Calculated properties

an extra Ar atom in amorphous Ta4N5, in one cell, at the most stable site, with nearby atoms Ta 2.57, N 2.67, N 2.90, N 2.92, N 2.93, Ta 2.94, Ta 3.15, Ta 3.21, Ta 3.23 Å away, without zero-point energy / PBEsol on rescaled r²SCAN geometries (remark: not checked against measurements; a most stable site has a host atom moved to another place, and a lower one may have been missed; a learned potential made the glass) / solution energy at the most stable site (per atom, from Ar gas): 2.39 eV
HfO<sub>2</sub> (orthorhombic, Pca21, polar) with 1.56% of the anions replaced by N and 1.56% by F, Hf<sub>32</sub>O<sub>62</sub>NF simulation cell under stress-free conditions, homogeneous 180° switching with the roles of the ferroelectric and spacer layers reversed / HSE06 on r²SCAN+rVV10 geometries (remark: not checked against measurements; may be too low, as this method's own top may lie elsewhere; another path to the same state is lower) / switching barrier: 61.4 meV per formula unit
Ca on Ga's site with added H near the interface of Al2O3 on GaN(0001), depth 3.3 Å in the GaN, Ga-polar (0001) face against Al<sub>2</sub>O<sub>3</sub>, interface 1 / DFT-HSE06 (remark: one site in one model; this method missed its lab check) / isotropic N-14 hyperfine coupling of the atom with the most spin (charge state +1): 30.9 MHz
bond scission of adsorbed BHCl that gives BH* and Cl* on rhodium (100) / r²SCAN+rVV10//rev-vdW-DF2 (remark: not checked against measurements) / reaction energy (each species adsorbed separately): -1.55 eV
the gas-phase dissociative ionization e⁻ + NbCl4(OtBu) → NbCl4 + OtBu⁺ (rearranged) + 2 e⁻ / PBE0-D3(BJ)//ωB97X-D3(BJ) (remark: not checked against measurements) / thermochemical threshold energy at 0 K: 9.25 eV
gallium nitride (GaN), Mg substitutional on Ga (MgGa) / DD-RSH-CAM (remark: a charge may not be stable; a further charge may be stable; this method missed its lab check) / highest stable charge: 1 e
amorphous In-Ga-Zn oxide (In:Ga:Zn = 1:1:4), In atom (bonded to 5 O; 2.71 Å from the defect) at interstitial H (charge +1; as a hydroxyl; nearest metals Zn at 2.4 Å, Zn at 2.4 Å, Zn at 2.5 Å, Zn at 2.7 Å and In at 2.7 Å) / HSE06 on r²SCAN geometries (remark: such values missed their lab check, which had only other elements; a learned potential made the glass) / quadrupole coupling C_Q of ¹¹⁵In: -266 MHz
HCl adsorbed on O-precovered (11.8 nm⁻²) Si-terminated Mo<sub>3</sub>Si(110), lateral cell area: 1.35 nm² / rev-vdW-DF2 (remark: the surface itself rearranges; an adsorbed state may be short-lived; the layer has a lower arrangement that the search missed) / Cl-H bond length within the adsorbate: 1.35 Å
Al(N(CH3)2)3 adsorbed on Al-terminated θ-CuAl2(001) precovered with 2.2 hfac per nm², 1.83 nm² cell, hfac: hexafluoroacetylacetonate / rev-vdW-DF2 (remark: the surface itself rearranges; the layer rearranges into a higher form than its reference, and a lower one may exist; the layer has a lower arrangement that the search missed; the search may have missed a lower arrangement of the layer) / shortest bond from adsorbate N to surface Al: 2.05 Å / longest Al-N bond length within the adsorbate: 1.98 Å / longest C-N bond length within the adsorbate: 1.50 Å
aluminum nitride (AlN), Hf substitutional on Al (HfAl), charge -1, spin 1, about Cs symmetry, nucleus: Al with 4 N at 1.87 to 1.91 Å, 5.35 Å from the atom with the most spin, mean of 2 alike / DD-PBE0 on HSE06 geometries (remark: the ground state is unsure; the isotropic part lacks core polarization) / isotropic ²⁷Al hyperfine coupling a: 11.6 MHz / axial ²⁷Al hyperfine coupling b (A∥ = a + 2b): 0.56 MHz
hydroxylated monoclinic ZrO2(001), with 7.5 bridging OH per nm², band of the bend of OH bonded to two Zr (the higher in wavenumber of 2 such; 3 modes per cell) at the reacting site after the step O-H* + SiMe3(NMe2) → O-SiMe3* + HNMe2, 1.1 nm² cell / DFT-PBEsol (remark: such values missed their lab check in r2SCAN+rVV10; the product may have lower forms) / harmonic wavenumber (intensity-weighted mean): 1099 cm-1
baddeleyite-type HfO<sub>2</sub>, defect pair of a Sn substitutional on Hf and a Lu substitutional on Hf (SnHf–LuHf), lowest-energy structure taken separately for each charge / DFT-HSE06 (remark: the supercell may bias an open shell's anisotropy; not checked against measurements) / slope of the formation energy with tensile biaxial strain in the (001) plane (charge +1, Fermi level at the valence band top): -60 meV/% / slope of the formation energy with tensile strain under uniaxial stress along [100] (charge +1, Fermi level at the valence band top): -14 meV/%
Si0.5Ge0.5(100), with OH on each dimer's Si and H on its Ge, on alternate sides of the row, etch step (*GeH)(*Si)2Si(OH) + H2O(g) + H2O(g) → (*Si)2Si(OH)2 + *GeH2 + H2O(g) (H2O breaking the Si-Ge dimer bond, with a second H2O as the proton's relay), at the Si that starts bonded to O at 1.66, Si at 2.35, Si at 2.36 and Ge at 2.47 Å, whose 2.47 Å bond breaks, 1.22 nm² cell / HSE06-D3(BJ)//r²SCAN+rVV10 with a ωB97M-V cluster correction (remark: r2SCAN+rVV10 missed its lab check on barriers; one random arrangement of the alloy) / activation barrier (from the adsorbed state): 1.18 eV / transition-state energy (relative to the separated reactants): -0.06 eV / reverse barrier (from the adsorbed products): 1.36 eV
TiN (Fm-3m), A step (close-packed, with a square microfacet) on the Ti-ended (111) surface, unreconstructed, one layer high / RPBE on rescaled PBEsol geometries (remark: not checked against measurements; a single point with large forces left, so relaxing it would change the energy; the unreconstructed terrace may be unstable against steps; not resolved from the numerical error) / step-step repulsion coefficient A (in an energy per length of A/w² for terraces of width w): -386 meV Å
bare cubic TaN(100), distorted, O atom (bonded to H and C, and to Ta of the surface) of intact adsorbed EtCOOH, coverage 0.65 per nm² / PBEsol ΔSCF on r²SCAN+rVV10 geometries (remark: its lab check passed, but had no case like this; the thin slab distorts; the surface is metastable, as it has a lower form; the slab is probably too thin, so it may be 0.4 eV off; at best metastable, as a reacted form is lower) / core-level O 1s binding energy (from the Fermi level, calibrated to one measured line): 533.65 eV
ordered Mg<sub>0.75</sub>Cd<sub>0.25</sub>Te (No. 215), Na substitutional on Cd (NaCd), ordered alloy / DFT-HSE06 (remark: spin-orbit coupling matters here, and is left out; not converged with the cell's size; a lower state may be missing; a charge may not be stable; the host's gap may be too narrow; not checked against measurements) / transition level above valence band (+1/0): 0.11 eV / transition level below conduction band (+1/0): 2.65 eV / transition level above valence band (0/-1): 0.31 eV / transition level below conduction band (0/-1): 2.44 eV
reactant adduct in the vapor-phase protolysis step SiCl(OH)<sub>3</sub> + H<sub>2</sub>O → Si(OH)<sub>4</sub> + HCl, calculated as a singlet / PBE0-D3(BJ)//ωB97X-D3(BJ) (remark: not checked against measurements) / enthalpy at 298 K relative to the separated reactants: -29.5 kJ/mol
Zr(C2H5)Cp2Cl adsorbed on Al-terminated D023-ZrAl3(110) / optB88-vdW//rev-vdW-DF2 (remark: the same calculation in rev-vdW-DF2 missed its lab check) / formation energy (against Zr(s), CH4(g), HCl(g) and H2(g)): 8.16 eV
bixbyite In<sub>2</sub>O<sub>3</sub>, Ir substitutional on In (IrIn), In site, CN = 6 (O), d<sub>avg</sub> = 2.18 Å, M = 3 μB (q = +3), 2 μB (q = +2) / DD-r²SCAN (remark: such values missed their lab check) / relaxation energy (charge +3, from the geometry of charge +2): 0.73 eV / Huang Rhys factor (charge +3, from the geometry of charge +2): 17 / effective phonon energy (charge +3, along the +3/+2 configuration coordinate): 36 meV / relaxation energy (charge +2, from the geometry of charge +3): 0.76 eV / Huang Rhys factor (charge +2, from the geometry of charge +3): 17 / effective phonon energy (charge +2, along the +3/+2 configuration coordinate): 38 meV
ScAl (Pm-3m), Mn migration by the vacancy mechanism, on Al's site, paired with a vacancy of Al / DFT-r2SCAN / Bader charge of Mn (in the lowest state): -0.89 e / magnetic moment of Mn (in the lowest state): 3.86 μB / relaxation volume (in the lowest state): -0.9 Å³ / shortest Mn-Sc distance (in the lowest state): 2.90 Å / shortest Mn-Al distance (in the lowest state): 3.30 Å
gaseous IrH(PF3), name: hydrido(trifluorophosphine)iridium / binary-encounter-Bethe (BEB) theory on G0W0 levels//ωB97X-D3(BJ) (remark: not checked against measurements) / total electron-impact ionization cross section at 8 eV: 0.0250 Å² / total electron-impact ionization cross section at 10 eV: 0.676 Å² / total electron-impact ionization cross section at 12 eV: 1.70 Å² / total electron-impact ionization cross section at 15 eV: 3.23 Å² / total electron-impact ionization cross section at 20 eV: 5.82 Å² / total electron-impact ionization cross section at 30 eV: 9.80 Å²
a shorted capacitor of tetragonal (P4mm) PbZr0.5Ti0.5O3 (001) between TiC(001) electrodes, 17 cation planes thick, ending in PbO, ordered alloy, rock-salt TiC strained to fit the film, abrupt single-domain model / PBEsol on r²SCAN+rVV10 geometries (remark: the same calculation in HSE06 missed its lab check; the electrode is strained by up to 7.7%; a band edge is near the Fermi level in r2SCAN+rVV10, so carriers may spill into the film) / electron barrier (interface that the polarization points away from): 1.30 eV / electron barrier (interface that the polarization points toward): -0.01 eV / hole barrier (interface that the polarization points away from): 1.11 eV / hole barrier (interface that the polarization points toward): 2.43 eV
beta-Si<sub>3</sub>N<sub>4</sub>, K substitutional on Si (KSi), -3 charge state, K relaxes to an interstitial-like position next to the vacated site / DFT-HSE06 (remark: its small supercell probably lowers the symmetry; rough, as a distortion around the defect is nearly unstable) / on-site force constant of K (softest direction): 3.1 eV/Å² / on-site force constant of K (intermediate direction): 7.9 eV/Å² / on-site force constant of K (stiffest direction): 15.8 eV/Å²
clean (110)-oriented GaAs surface, F atom (in F5W; bonded to W; F-W 1.89 Å; one of 4 alike) of the adsorbed product of the step WF6 → WF5* + F*, adsorbate coverage of 0.74 per nm² / PBEsol ΔSCF on r²SCAN+rVV10 geometries (remark: its lab check passed, but had no case like this; the product may have lower forms; less sure, as electrons probably drifted into a level that the hole pulls down) / core-level F 1s binding energy (from the vacuum level of the adsorbate-free surface, calibrated to one measured line): 690.05 eV